Simulation summary

crystal	case	method	remark	result
gaseous InCpMe2	name: (cyclopentadienyl)dimethylindium	G0W0@ωB97X-D3(BJ)//ωB97X-D3(BJ)	not checked against measurements	negative of the energy of occupied level 14 relative to vacuum, counted from the highest, degenerate levels grouped 26.3 eV
gaseous InCl(NMe3)	name: chloro(trimethylamine)indium	G0W0@ωB97X-D3(BJ)//ωB97X-D3(BJ)	not checked against measurements	negative of the energy of occupied level 14 relative to vacuum, counted from the highest, degenerate levels grouped 23.7 eV; negative of the energy of occupied level 15 relative to vacuum, counted from the highest, degenerate levels grouped 23.7 eV; negative of the energy of occupied level 16 relative to vacuum, counted from the highest, degenerate levels grouped 23.8 eV; negative of the energy of occupied level 17 relative to vacuum, counted from the highest, degenerate levels grouped 29.4 eV